DFT results

| compound | space group | functional | result |
|---|---|---|---|
| BiCdO2Br | Cmcm, no. 63 | vdW-DF3-opt2 | ρ_calc 7.48 g/cm^3; decomposition energy ΔE_d (compound minus competing phases) 46 meV per atom |
| full-Heusler TiMnRh2 | - | r²SCAN | ρ_calc 8.94 g/cm^3; decomposition energy ΔE_d (compound minus competing phases) -44 meV per atom; crystal binding energy relative to isolated atoms 5.46 eV atom⁻¹; electronic DOS g(E_F) 0.29 per eV per atom |
| CsAgTe | P4/nmm, no. 129 | r²SCAN | ρ_calc 5.66 g/cm^3; decomposition energy ΔE_d (compound minus competing phases) 49 meV per atom; crystal binding energy relative to isolated atoms 2.68 eV atom⁻¹ |
| Fe3Ni3Si2 | R3m, no. 160 | r²SCAN | ρ_calc 7.50 g/cm^3; decomposition energy ΔE_d (compound minus competing phases) 49 meV per atom; crystal binding energy relative to isolated atoms 4.97 eV atom⁻¹; electronic DOS g(E_F) 0.43 per eV per atom |
| Sr3Tm2S6 | R-3c, no. 167 | HSE06 | ρ_calc 4.83 g/cm^3; decomposition energy ΔE_d (compound minus competing phases) 65 meV per atom |
| AcTeBr | Pnma | r2SCAN+D4 | ρ_calc 7.34 g/cm^3; decomposition energy ΔE_d (compound minus competing phases) -21 meV per atom |
| SrZrTeSe2 | Pnma, no. 62 | r2SCAN+D3 | ρ_calc 5.55 g/cm^3; decomposition energy ΔE_d (compound minus competing phases) 39 meV per atom |
| Hg3AsS4F | P63mc, no. 186 | r²SCAN | ρ_calc 6.17 g/cm^3; decomposition energy ΔE_d (compound minus competing phases) 89 meV per atom; crystal binding energy relative to isolated atoms 2.32 eV atom⁻¹ |